A nanosheet of ordered NbWS2Te1.5Se0.5 was studied in PBEsol, where its a equals 6.755 Å, its lattice parameter b equals 11.72 Å, its avg. NN distance rNN equals 2.501 Å and its thickness between the outermost atoms equals 3.425 Å. Within PBE, NbCrTe4 (Cmmm) is found to have an average DOS within approximately ±0.2 eV of the Fermi level of 0.674 states/eV per atom, a spin polarization around the Fermi energy of 20.04 % and a largest local magnetic moment (spin contribution) of 2.604 μ_B. Within PBE+D3(BJ), NbVSe4 (P-6m2) (at the lattice parameters of VNbS4) is found to have an avg. NN distance rNN of 2.489 Å and a mean Se-site bond distance (CN = 3) of 2.489 Å. A nanosheet of molybdenum dioxide (ε_biax = +4% in plane) was studied in HSE06, where its ionisation energy equals 7.0 eV.